| Crystal | Space group | Case | Functional | Remark | Result |
|---|---|---|---|---|---|
| titanium platinum nickel germanide Ti4Pt3NiGe4 | Amm2 | antimony on the germanium site (SbGe) (next to 4 Pt), 1-in-8 replacement | r2SCAN | - | a-axis lattice constant 4.164 angstrom; lattice parameter b 8.357 angstrom; c-axis length 11.86 angstrom; mean dopant-site bond length (CN = 4) 2.617 angstrom; volume change per atom 1.863 % |
| M'-LuTaO4 | P2/c | Ce substituting for Lu, 1 in 4 | PBEsol | - | theoretical largest energy gap near the Fermi level 3.631 eV; theoretical gap between the highest occupied and lowest unoccupied levels 0.069 eV |
| CsRbC2O2 | Cmcm | - | r2SCAN | - | enthalpy of formation -0.96 eV/atom |
| Ga2S2Te | I41md | vanadium on the gallium site, 1-in-12 replacement | HSEsol | doubtful | theoretical largest energy gap near the Fermi level 1.978 eV |
| Al2PAs | P-4m2 | Te substituting for As, 12.5% Te | PBEsol | - | theoretical largest energy gap near the Fermi level 1.162 eV; theoretical gap between the highest occupied and lowest unoccupied levels 0.000 eV |
| Zr4SeS3 | I4mm | - | RPA@r2SCAN | - | energy of mixing ΔE_mix (reference states: ZrS and ZrSe, both in space group P4/nmm) 25.18 meV per atom |
| chalcopyrite CdSiAs2 | I-42d | tellurium on the cadmium site (TeCd), 1-in-8 replacement | PBEsol | - | ΔE_sub 1.84 eV |
| FeCrNa6Si2C2O14 | Pm | - | PET-OMat-S+D3(BJ) (machine-learned potential) | not the ground state | K0 77 GPa |
| Pt6Ba2BGe | R-3m | chlorine on the boron site (ClB), 1-in-4 replacement | MS-B86bl | - | density of states within about 0.4 eV of the Fermi energy 0.377 states/eV per atom |
| AlB2-type YB2 | - | palladium on the yttrium site (PdY), 1-in-18 replacement | LDA | doubtful: it includes the strain energy of another functional's geometry | ΔE_sub 1.95 eV |
| ruthenium cobalt silicide RuCo3Si8 | Fmmm | gold on the cobalt site (AuCo) (site 2 of 2), 1-in-6 replacement | PET-OMat-S (machine-learned potential) | - | ΔE_sub 1.32 eV |
| intermetallic Pt2AuZn7 | P3m1 | cobalt on the platinum site (CoPt) (8-fold site), 1-in-6 replacement | r2SCAN | doubtful | ΔE_sub 2.59 eV |
| CrPO5 | P4/n | 2D sheet, layer count 1 | optPBE-vdW | - | enthalpy of formation -2.03 eV/atom |
| Sc2TiSnN | P4/mmm | Fe substituting for Sn, 12.5% Fe | HSE06 | doubtful | total spin moment ms of the cell 12.06 μ_B |
| intermetallic IrCo2Ag | R-3m | - | vdW-DF-cx | - | density of states within about 0.2 eV of the Fermi energy 0.907 states/eV per atom; spin polarization around the Fermi energy -34.10 %; maximum site-projected spin moment 1.651 μ_B |
| Ti5ZnSb2 | I4/mcm | (101) surface, 6.9 Å film | HSE06 | - | theoretical band gap 0.00 eV |